Task: estimate the r2SCAN meta-GGA result for the (01-12) surface of Ca3Ni7B2 (R-3m) (ending in half a plane of Ca over Ni and, on the other side, ending in half a plane of Ca over B).
Answer: average surface formation energy 1.68 J/m^2 and isotropic part of the mean tensile surface stress 1.2 N/m

Q: What does r2SCAN meta-GGA give for the (100) surface of W4Mo5 (I4/mmm) (ending in half a plane of Mo over W2Mo)?
A: The work function Φ is 2.96 eV.

Task: estimate the r2SCAN meta-GGA result for Sn at infinite dilution in HoMn₄Al₈ (I4/mmm) (remark: it replaces Al; with a chemical potential of -0.23 eV for the replaced atom).
Answer: solution energy referenced to the solute's elemental chemical potential 0.48 eV

Task: estimate the r2SCAN with HSE06 band edges result for Se on As's site in SrCuAs (P63/mmc) (in the growth that favours it most).
Answer: defect formation energy with EF halfway between the VBM and CBM 1.74 eV

Task: estimate the r2SCAN meta-GGA result for the Y₂B₅(010) surface (P2₁/c) (top layer 2 Y, then B).
Answer: surface energy per unit area 2.27 J/m^2

Q: What does r2SCAN with HSE06 band edges give for the Cl_O defect in GeSi₂O₆ (C2/c) (site 8f at 0.11 0.12 0.55, in the growth that favours it most)?
A: The defect formation energy with EF halfway between the VBM and CBM is 1.75 eV.

Q: What does r2SCAN with HSE06 band edges give for Cu on Si's site in Si2ON2 (Cmc21)?
A: The zero-phonon line for electron capture in charge state -1 is 3.48 eV, the relaxation energy for electron capture in charge state -1 is 0.66 eV, the ⟨ħω⟩ (e⁻ capture, initial q = -1) is 105 meV, the lower bound on the HR factor for electron capture at charge -1 is 6.3, the classical activation energy for non-radiative electron capture by a centre of charge -1 is 3.00 eV and the peak emission energy Eem for electron capture at charge -1 (if radiative) is 2.82 eV.

Task: estimate the r2SCAN meta-GGA result for the (111) surface of ScNi4Sn (F-43m) (ending in half a plane of Sn over 3 Ni).
Answer: work function Φ 4.69 eV

Q: What does RPA+ on HSE06's orbitals give for migration of the Cr interstitial in ZnTe (zinc-blende, +1 charge state, unpaired electrons: 5) (remark: this method missed its lab check)?
A: The Em (3D) is 0.32 eV.

Task: estimate the r2SCAN meta-GGA result for the Ba₄Bi₂O₉(10-2) surface (P-1) (top layer O, then 2 O, from the bulk band edges).
Answer: CBM depth below vacuum 3.17 eV

Task: estimate the r2SCAN meta-GGA result for P at infinite dilution in Cu₉Ga₄ (P-43m) (remark: it replaces Cu; with a chemical potential of -0.11 eV for the replaced atom).
Answer: solution energy referenced to the solute's elemental chemical potential 0.22 eV

Task: estimate the r2SCAN with HSE06 band edges result for Mg on Li's site in β-Li3TaO4 (C2/c) (site 8f at 0.04 0.1 0.13) (remark: further charges may be stable).
Answer: E_ZPL (hole capture, initial charge 0) 4.85 eV, structural relaxation energy after a defect of charge 0 captures a hole 1.43 eV, mean phonon energy Eph for capture of a hole by the 0 charge state 65 meV, lower limit of the Huang-Rhys parameter for hole capture at q = 0 21.8, crossing-point barrier for nonradiative multiphonon hole capture by the center in charge state 0 2.05 eV and luminescence band maximum for radiative capture of a hole by the defect with charge 0 3.42 eV

Task: estimate the r2SCAN meta-GGA result for Y at infinite dilution in V₂AlC MAX phase (P6₃/mmc) (remark: it replaces V).
Answer: ΔH_soln (at solute saturation) 2.02 eV and solute misfit volume 12.8 Å³ per solute atom

Q: What does r2SCAN+rVV10 give for the (110) surface of C8H8BF2LiN2O4 (P21/m) (ending in F over H (out of CH2), BO (out of BOF), F (out of NF), C, H, COH (out of COH3), CO (out of COH) and C2H and, on the other side, ending in H (out of COH) over 2 H (out of COH3), N (out of NF), C, F, C, CH (out of CH2), CH2, C, BO (out of BOF) and C)?
A: The average surface formation energy is 0.22 J/m^2, the energy of filled surface states above the top of the valence band is 0.95 eV, the depth of empty surface states below the conduction band minimum is 0.67 eV and the isotropic part of the mean tensile surface stress is 0.0 N/m.

Task: estimate the r2SCAN+rVV10 with HSE06 band edges result for the Te_Al defect in chalcopyrite AgAlTe₂.
Answer: (2−/3−) triple acceptor level above the valence band 1.82 eV and (2−/3−) triple acceptor level below the conduction band 0.29 eV

Q: What does r2SCAN with HSE06 band edges give for Mg on Ca's site in Ca3MgO4 (Cmmm) (site 4f at 0.25 0.25 0.5, in the growth that favours it most)?
A: The defect formation energy of the 0 charge state for EF at the valence band edge is 0.16 eV.

Q: What does r2SCAN+rVV10 give for the Ba₂P₂S₆(011) surface (P2₁/c) (top layer BaS, then S)?
A: The surface energy per unit area is 0.34 J/m^2.

Task: estimate the r2SCAN meta-GGA result for the Cr₂GaC(10-10) surface (P6₃/mmc) (top layer Ga (out of Cr₂Ga), then 2 Cr (out of Cr₂Ga) and 2 C).
Answer: Cr magnetic moment (topmost sites, within atomic spheres) 2.29 μB

Q: What does r2SCAN with HSE06 band edges give for the C_O defect in Cs₂UO₂(P₂O₇) (Pmmn) (site 2b at 0.25 0.75 0.09) (remark: further charges may be stable)?
A: The (2+/+) double donor level above the valence band is 0.82 eV, the (2+/+) double donor level below the conduction band is 3.53 eV, the (+/0) donor level above the valence band is 1.95 eV and the (+/0) donor level below the conduction band is 2.40 eV.

Task: estimate the r2SCAN meta-GGA result for the Sr₂ZrO₄(010) surface (Pbam) (top layer SrO, then O, from the bulk band edges).
Answer: CBM depth below vacuum 0.35 eV

Q: What does r2SCAN meta-GGA give for Cu at infinite dilution in Y₄C₅ (Pbam) (remark: it replaces C; with a chemical potential of -0.58 eV for the replaced atom)?
A: The solution energy referenced to the solute's elemental chemical potential is 1.59 eV.

Q: What does r2SCAN meta-GGA give for the (130) surface of Sc3PN (Cmcm) (ending in P over Sc)?
A: The directionally averaged tensile surface stress is 1.7 N/m.

Task: estimate the r2SCAN+rVV10 result for the Na₂YbCdSb₂(010) surface (Pmc2₁) (top layer Na, then Sb).
Answer: perpendicular relaxation of the outermost sodium atoms away from the slab's central plane -0.28 Å

Experiment gives Tl4SnS3 (P4/ncc) a density of 7.84 g/cm³ (tetragonal).
Q: What does r2SCAN+rVV10 give for Tl₄SnS₃ (P4/ncc)?
A: The E_hull is 28 meV per atom, the cohesion energy is 3.18 eV per atom, the crystallographic density Dx is 7.89 g cm⁻³ and the ΔHf (incl. SOC) is -0.358 eV per atom.

Q: What does HSE06 hybrid DFT give for Ge on Si's site next to Ge on Si's site in alpha-quartz SiO2 (P3221) (remark: shallow levels aren't counted)?
A: The highest stable q is 0 e.

Task: estimate the PBE0 result for Sc on Zr's site next to interstitial F in monoclinic ZrO2 (P21/c) (remark: Sc_Zr–F_i(0) can rearrange into a lower defect; the host may rearrange around Sc_Zr–F_i(0); Sc_Zr–F_i can rearrange into a lower defect).
Answer: metastable (0/−) acceptor level above the valence band 1.86 eV

Q: What does r2SCAN+rVV10 with HSE06 band edges give for the Mg_La defect in La₂S₃ (Pnma) (site 4c at 0.26 0.25 0.96)?
A: The photoluminescence linewidth at room temperature for recombination of a conduction-band electron with the defect in charge state 0 is 0.37 eV.

Q: What does r2SCAN on a learned potential's paths give for Ba vacancy (V_Ba) diffusion in rhombohedral BaBiO₃ (R-3) (ion charge: 2, path: the easiest)?
A: The migration barrier is 2.30 eV.

Q: What does r2SCAN meta-GGA give for the (001) surface of Ca3Al2N4 (P21/c) (ending in N over Ca, from the bulk band edges)?
A: The ionisation energy is 3.50 eV.

Task: estimate the r2SCAN with HSE06 band edges result for the N_O defect in ordered Hg₀.₅Cd₀.₅O (R-3m).
Answer: spectral width of the emission at room temperature (h⁺ capture, initial q = -1) 0.33 eV

Task: estimate the HSE06 hybrid DFT result for the F_Se defect in alpha-SnSe (Pnma) (remark: further charges may be stable).
Answer: (+/0) donor level above the valence band 1.05 eV and (+/0) donor level below the conduction band 0.00 eV

Q: What does HSE06 hybrid DFT give for O vacancy (V_O) diffusion in ZnO (wurtzite, +2 charge state) (remark: not checked against measurements)?
A: The Em (shortest jump, 3.21 Å) is 1.61 eV.